the hexagonal Au3Ag3Al2(10-10) surface (P-62m, No. 189) (18.8 Å film) was studied in r2SCAN meta-GGA (remark: doubtful: it includes the strain energy of another functional's geometry), where its surface energy γ equals 1.08 J/m2.